We ran PET-MAD-S 1.6 (machine-learned potential) on LaInS2 [R-3m] and found that its lowest zone-center optical phonon frequency (negative if imaginary) is -63.71 1/cm. When La2Cu2I [P-6m2] is calculated with DFT (r2SCAN) (remark: doubtful: two programs disagree under PBEsol), the ωp ∥ c is 0.736 eV and the ρλ along the c-axis is 265.6 10⁻¹⁶ Ω m².